Simulation summary

RPBE at r2SCAN's lattice gives aluminum-site gallium complexed with nitrogen-site oxygen (Ga_Al–O_N) in wurtzite AlN (charge -1, C1 but nearly Cs symmetry, atom: the defect's O, with 3 Al as neighbours) an Einstein frequency along the stiffest axis (all other atoms fixed) of 652 cm^-1.